Simulation summary

Formula; Symmetry; System; Theory; Remark; Result
Ag6SiSO8; I41/amd; Ru substituting for Ag (4-fold site), 1 in 12; DFT (PBEsol); doubtful: the moment doesn't fit the electron count, so bands are partly filled on this k-mesh; calculated gap between filled and empty levels 0.000 eV
alpha-potassium octahydrotriborate; -; substitutional zinc on the boron site (4-fold site), 16.7% Zn-doped; DFT-LDA; -; "net spin moment of the cell 1 μB; largest spin moment on one atom 0.406 μB"